First-principles data

pristine TiN(100), reaction [C8H17O3P]H* + MoCl5 → [C8H17O3P]MoCl4* + HCl at a full inhibitor layer of octylphosphonic acid (bound by OctPO3H2 → PC8H18O3* + ½ H2; 5.0 per nm²), slab cell with a surface area of 1.78 nm² by rev-vdW-DF2//r²SCAN+rVV10 (remark: not checked against measurements; a higher saddle may lie on the way) → E_TS − E(separated reactants) 0.96 eV
clean Ru(0001) surface, reaction [C4H6O2]H* + RuO4 → [C4H6O2]ORuO2(OH)* at a full inhibitor layer of butanoic acid (bound by nPrCOOH → C4H7O2* + ½ H2; 6.3 per nm²), 1.57 nm² periodic slab, gas held at 10 Pa by transition-state theory on rev-vdW-DF2//r²SCAN+rVV10 (remark: not checked against measurements; an unconfirmed saddle; the adsorbed precursor is ionized, so this holds only at about one per cell; with estimated vibrations) → log10 of the site-normalised net rate (s⁻¹) at 150 °C, parallel reactions not considered -8.5, log10 of the site-normalised net rate (s⁻¹) at 250 °C, parallel reactions not considered -7.0, log10 of the site-normalised net rate (s⁻¹) at 350 °C, parallel reactions not considered -6.0
chlorinated (-111) surface of monoclinic HfO2 with terminal and bridging Cl coverages of 2.3 and 6.9 nm⁻², respectively, reaction Ru(dmbd)(CO)3 → Ru(dmbd)(CO)2* + CO (Ru(dmbd)(CO)3 = tricarbonyl(2,3-dimethylbutadiene)ruthenium), slab cell with a surface area of 1.31 nm² by optB88-vdW//r²SCAN+rVV10 (remark: r2SCAN+rVV10 missed its lab check on barriers; includes the strain of a crowded layer) → E_a from the adsorbed state 1.62 eV, E_TS − E(separated reactants) 0.87 eV
clean W(110) surface, reaction MoO2Br2 → MoO2Br* + Br*, slab cell with a surface area of 1.13 nm² by r²SCAN+rVV10 (remark: this method missed its lab check on barriers; a higher saddle may lie on the way; a lower, reacted state exists; the saddle may be that of another motion) → E_a from the adsorbed state 0.07 eV